| crystal | symmetry | theory | remark | alloy formation enthalpy from the I4/mcm parent compounds Ba3SiO5 and Sr3SiO5 [meV/atom] |
|---|---|---|---|---|
| SrBa2SiO5 | I4/mcm, no. 140 | optB88-vdW | doubtful: it includes the strain energy of another functional's geometry | 56.43 |
| ordered Ba0.5Sr2.5SiO5 | Fmm2, no. 42 | SG4 | doubtful: it includes the strain energy of another functional's geometry | 18.69 |